Calculated properties

With MS-B86bl, we obtain for Al_Si in trigonal BaCaCu2Si2 in P-3m1, #164 (on 1 of 8 sublattice sites) (remark: doubtful) a density of states within about 0.4 eV of the Fermi level of 0.553 states/eV per atom.
With HISS, we obtain for neutral O_i in monoclinic Y2ZnMnO6 in C2/m, #12 (cell size N_atoms = 40) a theoretical widest gap near the Fermi level of 2.772 eV, a theoretical gap between filled and empty levels of 2.772 eV, a net spin moment of the cell of 14 μB and a largest spin moment on one atom of 2.761 μB.
With SCAN, we obtain for orthorhombic Zn2Cd2STe3 in Cmm2, #35 (remark: doubtful: it includes the strain energy of another functional's geometry) a formation energy of -0.52 eV per atom.
With WC, we obtain for P_Sb in tetragonal SrYSb in I4/mmm, #139 (doped with 25% phosphorus) a density of states within about 0.4 eV of the Fermi level of 1.009 states/eV per atom.
With r²SCAN, we obtain for a monoclinic Ag8Cu(001) slab in C2/m, #12 (10.7 Å thick film) (remark: doubtful) a density of states within about 0.2 eV of the Fermi level of 0.284 states/eV per atom.
Calculations on orthorhombic Cs3RbOBr2 in Immm, #71 with HSE06 yield a density of 3.722 g/cm³, a mean distance to the nearest neighbour of 3.078 Å, a lattice constant a of 5.583 Å, a lattice constant b of 5.786 Å, a lattice constant c of 18.23 Å and a mean distance from Rb to its nearest neighbour of 2.791 Å.
With HSE06+D3, we obtain for a sheet of Hf2S3Se in P21/m (2 layers) an ionization potential of 6.57 eV.
With MACE-MPA-0 (machine-learned potential), we obtain for tetragonal Ti5ZnGa2 in I4/mmm, #139 a volume of 16.0 Å³ per atom.
With HISS, we obtain for a rhombohedral AlBiS2(11-20) slab in R-3m, #166 (8.7 Å thick film) (remark: doubtful: it includes the strain energy of another functional's geometry) a surface energy of 0.53 J/m².
Calculations on Al_In in tetragonal silver indium sulfide (on 1 of 8 sublattice sites) with HSE06 (remark: doubtful: it includes the strain energy of another functional's geometry) yield a substitution energy of -1.31 eV.
Calculations on neutral O_i in rhombohedral RbK4CuSb2 in R-3m, #166 (32-site supercell, all Δμ = 0 relative to the elemental phases) with r²SCAN yield a formation energy of -2.35 eV.
Calculations on a (001) film of Ba4PbAt4 (about 11 Å thick (on the ordered crystal's own axes), with Cl for the outermost At) with TASK yield a theoretical band gap of 1.54 eV.
Calculations on Au_V in trigonal CV2 in P-3m1, #164 (on 1 of 18 sublattice sites) with HSE06 yield a density of states within about 0.4 eV of the Fermi level of 0.319 states/eV per atom.
Calculations on cubic Cr6CoRu in Pm-3, #200 with PBEsol yield a volume of 11.5 Å³ per atom.
With PBEsol, we obtain for a monoclinic ordered Ba0.2Sr0.8O(010) slab in C2/m, #12 (3.7 Å thick film) an electron affinity of 1.24 eV.
With vdW-DF3-opt2, we obtain for tetragonal MgCo4Ge6 in I-42m, #121 a density of states within about 0.4 eV of the Fermi level of 0.344 states/eV per atom.
With PBEsol, we obtain for a (001) film of La2Ni3Si2 (about 12 Å thick (on the ordered crystal's own axes), with Cu for the outermost Ni) a work function of 3.76 eV.
With HSEsol, we obtain for neutral V_Au in orthorhombic AuCu in Pmma, #51 (cell size N_atoms = 32) a density of states within about 0.4 eV of the Fermi level of 0.224 states/eV per atom.
Calculations on a (110) film of Pb3S2I2 (about 12 Å thick (on the ordered crystal's own axes)) with PBEsol yield an electron affinity of 3.71 eV.
With HSE12s, we obtain for a sheet of Pt4S3Se5 (remark: doubtful) an ionization potential of 6.16 eV.
With HSE06, we obtain for S substituting for N (site 1 of 2) in Y5TiN6 in C2/m (1 in 18) a substitution energy of 0.54 eV.
With LDA, we obtain for Au_Al in hexagonal aluminum diboride in P6/mmm, #191 (on 1 of 24 sublattice sites) a density of states within about 0.4 eV of the Fermi level of 0.134 states/eV per atom.
With HSE06, we obtain for a hexagonal Y3PdAl3Si2(10-10) slab in P-62m, #189 (11.8 Å thick film) (remark: doubtful: it includes the strain energy of another functional's geometry) a surface energy of 1.24 J/m².
Calculations on neutral V_Ru in tetragonal Y3Ru2Ni in P4/mmm, #123 (cell size N_atoms = 24) with r2SCAN+rVV10 yield a density of states within about 0.4 eV of the Fermi level of 0.472 states/eV per atom.
Calculations on a sheet of monoclinic Hf2Ti2Se7Te in Pm, #6 (1L nanosheet) with r2SCAN+D3(BJ) yield a density of states within about 0.2 eV of the Fermi level of 0.200 states/eV per atom.
With LDA, we obtain for the (100) surface of ScTi2N2 in Immm (9.3 Å film) (remark: doubtful: it includes the strain energy of another functional's geometry) a surface energy of 2.89 J/m².
With WC, we obtain for tetragonal Ag2BiSbF8 in I4/mmm, #139 a highest zone-centre vibration of the computed cell of 403.2 cm⁻¹.
With HSE06, we obtain for a neutral Ir vacancy (next to 10 Ir and 2 Nb) in NbIr8 in I4/mmm (27-atom cell) a density of states within about 0.4 eV of the Fermi level of 0.715 states/eV per atom.
With r²SCAN, we obtain for a neutral H interstitial in Ta2N in P-31m (27-atom cell, N-rich) a formation energy of 0.31 eV.
With BEEF-vdW, we obtain for orthorhombic Ti13Nb3 in Amm2, #38 a density of states within about 0.4 eV of the Fermi level of 1.460 states/eV per atom.
Calculations on an orthorhombic cesium lead iodide(110) slab in Cmcm, #63 (9.0 Å thick film) with TPSS (remark: doubtful: it includes the strain energy of another functional's geometry) yield a surface energy of 0.09 J/m².
With r2SCAN+SOC, we obtain for a cubic Y2ZnIn(110) slab in Fm-3m, #225 (7.7 Å thick film) (remark: doubtful) a density of states within about 0.2 eV of the Fermi level of 0.776 states/eV per atom.